DFT results

According to r2SCAN, Ta2MoIn (space group Fm-3m) has a V/N of 18.0 Å^3/atom.

At the revTPSS level, Sr2TiNbO6 (space group P4/mmm) (-3% biaxial strain in the (001) plane) shows an electronic DOS in a window of about ±0.2 eV centered on the Fermi energy of 0.198 states/eV per atom.

At the PBE+U level, BaMnAsBi (space group I-4m2) (on the lattice of BaMnSbBi) shows a largest on-site spin moment of 4.417 μB.

At the r2SCAN+rVV10 level, Ti2CS2 (space group I4/mmm) shows a V/N of 17.7 Å^3/atom.

According to MACE-MPA-0 (machine-learned potential), CuVOTe (space group P4/nmm) (+1% biaxial strain in the (001) plane) has a strain energy per atom of 1.208 meV atom⁻¹ and a mean in-plane stress (negative in compression) of 1.129 GPa.

At the r2SCAN level, ordered In$_{0.5}$Al$_{0.25}$Ga$_{0.25}$P$_{0.75}$As$_{0.25}$ (space group Cm) shows a calculated lowest direct bandgap of 1.291 eV.

According to optB88-vdW+U, TiNbO4 (space group Cmmm) has an electronic DOS in a window of about ±0.2 eV centered on the Fermi energy of 0.560 states/eV per atom.

According to r2SCAN, FeSi-type PtAl has an electronic DOS in a window of about ±0.2 eV centered on the Fermi energy of 0.197 states/eV per atom, a shear modulus (VRH average) of 84.12 GPa, an isotropic Young's modulus in the Voigt–Reuss–Hill (VRH) scheme of 222.1 GPa, an elastic constant C$_{11}$ of 324.6 GPa, an elastic constant C$_{12}$ of 146.6 GPa and an elastic constant C$_{44}$ of 80.99 GPa.

At the r2SCAN+D3(BJ) level, ordered In$_{0.75}$Ga$_{0.25}$Se$_{0.75}$S$_{0.25}$ (space group P3m1) shows a calculated E$_{g}$ of 0.94 eV.

According to PBE, ordered Cd$_{0.5}$Hg$_{0.5}$Te (space group P3m1) has a formation enthalpy of -0.30 eV/atom.

When unstrained TaN (ε, hexagonal, P-62m) is measured, the band gap is 0 eV (a metal, no gap). At the r2SCAN level, theta-TaN (space group P-6m2) (-1.5% biaxial strain in the (0001) plane) shows a calculated E$_{g}$ of 0.00 eV.

At the MACE-MPA-0 (machine-learned potential) level, VTaC2 (space group P2/m) (remark: without LO-TO splitting) shows a highest Γ-point phonon frequency of 723 cm^-1.